DFT-r2SCAN run on ScNbB4 (Immm, #71) finished: net spin moment = 0.00 μ_B/atom
DFT-r2SCAN run on Ag2HgSiTe2Se2 (C2, #5) finished: ε∞ = 9.89
DFT-r2SCAN run on TlLaIn4I4Br4 (I-4, #82) finished: calculated band gap Eg = 2.62 eV
DFT-r2SCAN run on BaPbTi2O6 (R3m, #160) finished: net spin moment = 0.00 μ_B/atom
Boltzmann equation in the hybrid HSE06 run on zirconium nickel tin half-Heusler, temperature: 300 finished: orientationally averaged κph at T = 300 K from the BTE with HSE06 force constants = 18.15 W m⁻¹ K⁻¹, lowest directional lattice thermal conductivity at 300 K from the Boltzmann transport equation with HSE06 = 18.15 W m⁻¹ K⁻¹, κL anisotropy (max/min) at 300 K from the HSE06 phonon BTE = 1.00, mean relative phonon linewidth at 300 K (BTE, HSE06) = 0.50 %, HSE06 BTE fraction of phonon thermal conductivity arising from intermode tunneling at 300 K = 1.00 % [expt.: thermal conductivity = 17.2 W/(m K) (half-Heusler, 298 K, annealed one week)]
DFT-r2SCAN run on YBi3O6 (Ia-3, #206) finished: formation energy per atom = -1.85 eV atom⁻¹
DFT-r2SCAN run on Mg4P6N12Te (P63mc) finished: shear modulus = 75 GPa, Young's modulus of elasticity = 193 GPa
r2SCAN+rVV10 run on Mo4S7 (Pm, #6) finished: shear modulus = 27 GPa, Young's modulus of elasticity = 69 GPa
DFT-r2SCAN run on PtBe4Al (P63mc, #186) finished: volume per atom = 9.9 Å³ per atom
r2SCAN+rVV10 run on Ag3Al5Se9 (Pna21, #33) finished: bulk modulus B = 49 GPa
r2SCAN+rVV10 run on Fe3RuS8 (P2/m, #10) finished: shear modulus = 130 GPa, Young's modulus of elasticity = 309 GPa
DFT-r2SCAN run on ThIrSb (Pnma, #62) finished: mass density = 13.22 g/cm^3, formation energy ΔEcp relative to the most competing phases = 67 meV per atom, E_coh = 6.19 eV atom⁻¹, density of states at the Fermi energy = 0.15 per eV per atom
DFT-r2SCAN run on CdCr2Te4 (Fd-3m), (110) surface (remark: may be polar) finished: specific surface energy = 0.54 J m-2
r2SCAN+U run on Ag2Zn2Fe(PO4)3 (Cc, #9) finished: shear modulus = 44 GPa, Young's modulus of elasticity = 120 GPa
DD-r2SCANH run on AlBP2 (I-42d, #122) finished: calculated band gap Eg = 1.65 eV
DFT-r2SCAN run on ScGa3O6 (R3, #146) finished: formation energy per atom = -2.47 eV atom⁻¹